{"compound": "BeCu₂Br₂Cl₂", "space_group": "Fmm2", "method": "DFT-LDA", "remark": "doubtful: it includes the strain energy of another functional's geometry", "energy of mixing from BeCu2Cl4 and BeCu2Br4 in the I-42m structure [meV/atom]": 2.468}